Ru(0001), with a quarter layer of O in hcp hollows (2×2), C atom (in C6H18N3Si; bonded to 3 H and N; one of 6 alike) of reacted SiH(NMe2)3 (split into C6H18N3Si (on O) and H (on Ru)), coverage 0.99 per nm²
functional: r2SCAN ΔSCF on r2SCAN+rVV10 geometries
remark: not checked against measurements; other products may be lower
initial-state part of the C 1s shift (relative to C bonded to 3 H and N in gaseous SiH(NMe2)3, after adding the adsorbate-free surface's work function): 1.70 eV

pristine TiN(100), C atom (bonded to 4 C) of intact adsorbed tBuCOOH, θ = 0.86 nm⁻²
functional: r2SCAN ΔSCF on r2SCAN+rVV10 geometries
remark: not checked against measurements; at best metastable, as a reacted form is lower
initial-state part of the C 1s shift (relative to C bonded to 4 C in gaseous tBuCOOH, after adding the adsorbate-free surface's work function): -0.47 eV